First-principles data

Task: estimate the HSE06@PBE result for the (110) surface of ZrSnS$_{4}$ (Imma) (film thickness 5.1 Å).
Answer: ionisation energy 6.57 eV

Q: What does r2SCAN meta-GGA give for Ti$_{3}$Mo$_{5}$N$_{8}$ (Pmm2)?
A: The density of electronic states g(E) within roughly 0.4 eV on either side of the Fermi level is 0.305 states/eV per atom.

Q: What does DFT (PBEsol) give for TaNbO3 (Cm)?
A: The lattice parameter along the a axis is 11.68 Å, the lattice parameter b is 2.820 Å and the lattice parameter c is 7.462 Å.

Q: What does optB88-vdW give for the (100) surface of Ti$_{3}$NbN$_{4}$ (I4/mmm) (film thickness 10.7 Å)?
A: The E$_{vac}$ − E$_{F}$ is 3.34 eV.

Q: What does PET-OMat-S (machine-learned potential) give for NiPt2Pd3Si3 (Amm2)?
A: The Voigt–Reuss–Hill shear modulus is 31.18 GPa, the aggregate Young's modulus Y (VRH) is 88.33 GPa, the highest zone-center phonon frequency of the computed cell is 376.8 cm-1, the ΔE$_{mix}$ vs. Amm2 PtPdSi and Amm2 NiPdSi is -28.24 meV per atom, the ν (Hill average) is 0.416 and the longitudinal sound velocity v$_{l}$ (polycrystalline) is 4.402 km s⁻¹.

Task: estimate the DFT (PBEsol) result for the (001) surface of monoclinic dilithium carbonate (film thickness 5.6 Å).
Answer: avg. NN distance r$_{NN}$ 1.484 Å, extent of the slab's atomic coordinates along the surface normal 3.187 Å and min. internuclear distance 1.284 Å

Q: What does DFT-LDA give for the point defect In$_{\mathrm{Si}}$ (site 9 of 9) in CSi$_{3}$ (Pm) (1/18 substitution)?
A: The density of electronic states g(E) within roughly 0.4 eV on either side of the Fermi level is 0.114 states/eV per atom.

Q: What does r2SCAN meta-GGA give for the (010) surface of Cd3ZnO4 (C2/m) (6.6 Å film)?
A: The specific surface energy is 1.40 J/m2.

Task: estimate the optB88-vdW result for the point defect Se$_{\mathrm{Pd}}$[0] in palladium monoselenide (PdSe) (P-3m1) (36-atom simulation cell).
Answer: density of electronic states g(E) within roughly 0.4 eV on either side of the Fermi level 0.551 states/eV per atom

Task: estimate the DFT (PBE) result for the point defect Cu$_{\mathrm{Al}}$[0] in AlCu (R-3m) (32-atom simulation cell, Al-rich chemical potentials).
Answer: ΔE$_{f}$ 0.29 eV

Q: What does r2SCAN meta-GGA give for the point defect H$_{\mathrm{i}}$[0] in tetragonal barium metatitanate (40-atom simulation cell)?
A: The total spin magnetic moment of the cell is 1 μ_B and the largest atomic spin magnetic moment is 0.345 μ_B.

Task: estimate the DFT (PBE) result for the (11-20) surface of CuGa$_{2}$SiN$_{4}$ (P-6m2) (film thickness 4.8 Å) (remark: doubtful: it includes the strain energy of another functional's geometry).
Answer: specific surface energy 1.57 J/m2

Q: What does DFT (PBEsol) give for Y$_{2}$Lu$_{2}$O$_{3}$S$_{3}$ (Pm) (remark: doubtful)?
A: The hole effective mass (harmonic mean over directions) is 0.976 m_0.

Task: estimate the SevenNet-0 (machine-learned potential) result for cotunnite HfO2 (Pnma).
Answer: E$_{f}$ -3.46 eV/atom
Experiment gives HfO2 (phase not stated) a formation enthalpy of -1147.7 kJ/mol.

Q: What does HSE03 give for the (0001) surface of ilmenite-type nickel titanium trioxide (film thickness 18.1 Å) (remark: not the ground state)?
A: The largest atomic spin magnetic moment is 1.689 μ_B.

Q: What does SevenNet-0 (machine-learned potential) give for the (100) surface of In$_{4}$GaAs$_{5}$ (Imm2) (film thickness 6.5 Å)?
A: The specific surface energy is 0.42 J/m2.

Q: What does DFT (PBE) give for Ag$_{5}$In$_{3}$ (P-3m1)?
A: The density of electronic states g(E) within roughly 0.2 eV on either side of the Fermi level is 0.353 states/eV per atom.

Task: estimate the SevenNet-l3i5+D3(BJ) (machine-learned potential) result for BaSr4Ta2Nb2O15 (P3m1).
Answer: E$_{f}$ -3.02 eV/atom

Q: What does HSEsol give for the (001) surface of rock-salt ZnO (Fm-3m) (10.7 Å film)?
A: The theoretical E$_{g}$^dir is 3.782 eV.
Experimentally, bulk ZnO (wurtzite, P63mc) has a band gap of 3.37 eV.

Q: What does MACE-MPA-0 (machine-learned potential) give for the point defect Vac$_{\mathrm{Sn}}$[0] in Cu$_{3}$Sn (P6$_{3}$/mmc) (24-atom simulation cell, Sn-rich chemical potentials)?
A: The ΔE$_{f}$ is 1.41 eV.

Q: What does PBE+D3(BJ) give for TiRhCl$_{6}$ (C2)?
A: The avg. interlayer spacing is 5.828 Å.

Q: What does revPBE give for a sheet of WMoTe$_{4}$ (Cm) (1L)?
A: The ionisation energy is 4.67 eV.

Task: estimate the r²SCAN+rVV10 result for Mg5CdS6 (P31m) (remark: doubtful: it includes the strain energy of another functional's geometry).
Answer: ΔE$_{mix}$ vs. P63mc CdS and P63mc MgS 0.409 meV per atom

Q: What does r2SCAN meta-GGA give for the (010) surface of Sr$_{2}$PdO$_{3}$ (Immm) (film thickness 7.9 Å)?
A: The ionisation energy is 3.39 eV.